{"compound": "AlN(0001) with every outermost Al singly capped (OH:H2O = 3:1)", "system": "etch step *Al + *OH + HF(g) → *Al-F + H2O(g) (HF turning OH into H2O), 1.00 nm² supercell", "method": "r2SCAN+rVV10", "remark": "the polar slab has an unscreened field; the surface is metastable, as it has a lower form", "ZPVE correction to the saddle-point energy relative to isolated reactants [eV]": 0.08, "zero-point energy correction to the reaction energy, from separated reactants to separated products [eV]": 0.00}
{"compound": "amorphous GeSe2", "system": "reaction Se-Se + HF → Se-F + H-Se of one molecule with one Se-Se bond, at one 2.36 Å bond picked as typical, with the attacked Se bonded to 1 Se and 1 Ge, and the leaving Se to 1 Ge and 1 Se at an angle of 98° to the bond", "method": "r2SCAN+rVV10", "remark": "a learned potential made the glass; the attacked bond doesn't fully break; a higher saddle may lie on the way", "ZPE correction to the TS energy (relative to the gas-phase molecule and the empty glass) [eV]": -0.03}
{"compound": "glassy SiO2", "system": "reaction Si-O + HBr → Si-Br + H-O of one molecule with one Si-O bond, one bond chosen as representative, 1.6 Å long, coordination 4 O at the attacked Si and 2 Si at the leaving O, angle at that O 165°", "method": "r2SCAN+rVV10", "remark": "a learned potential made the glass; the attacked bond doesn't fully break", "ZPE correction to the TS energy (relative to the gas-phase molecule and the empty glass) [eV]": 0.12, "ZPVE contribution to the reaction energy ΔE_r (w.r.t. the gas-phase reactant and guest-free glass) [eV]": 0.15}
{"compound": "amorphous Si52N56H16 (a model of Si-rich SiN:H at 13 at.% H concentration)", "system": "reaction Si-N + HF → Si-F + H-N of one molecule with one Si-N bond, attack on Si with 3 N and 1 Si neighbours at one 1.78 Å bond chosen for a low-lying transition state, the departing N joined to 3 Si at 103° and 113° to the bond", "method": "r2SCAN+rVV10", "remark": "the glass is a bond-switching model; the attacked bond doesn't fully break", "ZPE correction to the TS energy (relative to the gas-phase molecule and the empty glass) [eV]": -0.01, "ZPVE contribution to the reaction energy ΔE_r (w.r.t. the gas-phase reactant and guest-free glass) [eV]": 0.12}
{"compound": "glassy Al2O3", "system": "reaction Al-O + NH3 → Al-NH2 + H-O of one molecule with one Al-O bond, single typical site: bond length 1.82 Å, Al under attack with 5 O neighbors, departing O with 3 Al neighbors and angles to the bond of 118° and 132°", "method": "r2SCAN+rVV10", "remark": "a learned potential made the glass; other bonds change too; the attacked bond doesn't fully break", "ZPE correction to the TS energy (relative to the gas-phase molecule and the empty glass) [eV]": 0.06, "ZPVE contribution to the reaction energy ΔE_r (w.r.t. the gas-phase reactant and guest-free glass) [eV]": 0.18}
{"compound": "glassy HfO2", "system": "reaction Hf-O + H2O → Hf-OH + H-O of one molecule with one Hf-O bond, for cleavage of one 1.92 Å bond chosen for its low transition- and final-state energies, with attack on Hf bound to 7 O and the leaving O bridging 2 Hf at 113°", "method": "r2SCAN+rVV10", "remark": "a learned potential made the glass; other bonds change too; the attacked bond doesn't fully break", "ZPE correction to the TS energy (relative to the gas-phase molecule and the empty glass) [eV]": 0.00, "ZPVE contribution to the reaction energy ΔE_r (w.r.t. the gas-phase reactant and guest-free glass) [eV]": 0.11}
{"compound": "H-terminated Si(100)-(2×1), one H per dimer atom", "system": "etch step Cl(g) → Cl (on its neighbour Si), with none of the surface's bonds parted (the first reaction of Cl• near the Si-Si back bond of (*Si)2SiCl2; once the site has reacted with 1 HCl), 1.18 nm² supercell", "method": "r2SCAN+rVV10", "remark": "its electronic state is in doubt; the etchant has already bound at the start; the saddle may be that of another motion; without the halogen atom's spin-orbit coupling", "ZPVE correction to the saddle-point energy relative to isolated reactants [eV]": 0.01}
{"compound": "glassy Si2N2O", "system": "reaction Si-O + HF → Si-F + H-O of one molecule with one Si-O bond, one bond selected for low E_TS, r = 1.63 Å, θ(Si–O–Si) = 122°, nearest neighbors of attacked Si: 3 O and 1 N, of leaving O: 2 Si", "method": "r2SCAN+rVV10", "remark": "a learned potential made the glass; the attacked bond doesn't fully break", "ZPE correction to the TS energy (relative to the gas-phase molecule and the empty glass) [eV]": -0.01, "ZPVE contribution to the reaction energy ΔE_r (w.r.t. the gas-phase reactant and guest-free glass) [eV]": 0.12}
{"compound": "glassy Zr2Al2O7", "system": "reaction Al-O + NH3 → Al-NH2 + H-O of one molecule with one Al-O bond, scission of one typical 1.85 Å bond, first shell of attacked Al: 6 O, of departing O: 2 Al + 1 Zr, O-centered angles involving this bond 111° and 114°", "method": "r2SCAN+rVV10", "remark": "a learned potential made the glass; other bonds change too; the attacked bond doesn't fully break", "ZPE correction to the TS energy (relative to the gas-phase molecule and the empty glass) [eV]": 0.01, "ZPVE contribution to the reaction energy ΔE_r (w.r.t. the gas-phase reactant and guest-free glass) [eV]": 0.15}
{"compound": "bare Ru(0001)", "system": "reaction C6H15O3Si* + H2 → Si(nPr)(OMe)3 + H* at a full inhibitor layer of trimethoxy(propyl)silane (bound by Si(nPr)(OMe)3 → SiC6H15O3* + ½ H2; 1.9 per nm²), 1.57 nm² cell", "method": "r2SCAN+rVV10", "remark": "the reference surface relaxed to a lower form", "zero-point energy difference between the transition state and the separated reactants [eV]": 0.06}
{"compound": "bare Si(001)-2×1 surface", "system": "reaction PH3(g) → PH2* + H* (dissociative adsorption) at neighbouring atoms of two dimers in one row (bare Ge and bare Ge), 2.36 nm² supercell", "method": "r2SCAN+rVV10", "ΔE_ZPE of the TS with respect to the separated reactants [eV]": -0.03}
{"compound": "Cu native-oxide surrogate, Cu2O(100) with 5.6 bridging OH per square nanometer", "system": "reaction C5H7O2* + H2 → Hacac + H* at a full inhibitor layer of acetylacetone (enol) (bound by Hacac + OH* → C5H7O2* + H2O; 2.8 per nm²), surface cell area 1.43 nm²", "method": "r2SCAN+rVV10", "zero-point energy difference between the transition state and the separated reactants [eV]": 0.09}
{"compound": "glassy Nb2O5", "system": "reaction Nb-O + H2O → Nb-OH + H-O of one molecule with one Nb-O bond, one bond chosen as representative, 1.91 Å long, coordination 5 O at the attacked Nb and 2 Nb at the leaving O, angle at that O 151°", "method": "r2SCAN+rVV10", "remark": "a learned potential made the glass; other bonds change too; the attacked bond doesn't fully break", "ZPE correction to the TS energy (relative to the gas-phase molecule and the empty glass) [eV]": 0.00, "ZPVE contribution to the reaction energy ΔE_r (w.r.t. the gas-phase reactant and guest-free glass) [eV]": 0.12}
{"compound": "phosphosilicate glass (P/Si molar ratio 0.125, simulated as Si32P4O74)", "system": "reaction P-O + HF → P-F + H-O of one molecule with one P-O bond, single representative site, bond length 1.57 Å, bond angle 132° at the leaving O, nearest neighbors 4 O for the attacked P and 1 P and 1 Si for the leaving O", "method": "r2SCAN+rVV10", "remark": "the glass is a bond-switching model; other bonds change too; the highest of 2 saddles; the H passes by way of another atom; a higher saddle may lie on the way", "ZPE correction to the TS energy (relative to the gas-phase molecule and the empty glass) [eV]": 0.02}
{"compound": "glassy TiSi2O6", "system": "reaction Ti-O + H2O → Ti-OH + H-O of one molecule with one Ti-O bond, breaking one 1.75 Å bond, chosen for its low saddle-point energy, between an attacked Ti with 4 O ligands and a leaving O linking 2 Ti at an angle of 99°", "method": "r2SCAN+rVV10", "remark": "a learned potential made the glass; other bonds change too; the attacked bond doesn't fully break; counted from a lower form of the glass", "ZPE correction to the TS energy (relative to the gas-phase molecule and the empty glass) [eV]": 0.01, "ZPVE contribution to the reaction energy ΔE_r (w.r.t. the gas-phase reactant and guest-free glass) [eV]": 0.08}
{"compound": "glassy Si4O5N2", "system": "reaction Si-N + NH3 → Si-NH2 + H-N of one molecule with one Si-N bond, single typical site: bond length 1.71 Å, Si under attack with 4 N neighbors, departing N with 3 Si neighbors and angles to the bond of 113° and 129°", "method": "r2SCAN+rVV10", "remark": "a learned potential made the glass; other bonds change too; rough, as the saddle's unstable mode wasn't resolved; the attacked bond doesn't fully break", "ZPE correction to the TS energy (relative to the gas-phase molecule and the empty glass) [eV]": 0.13}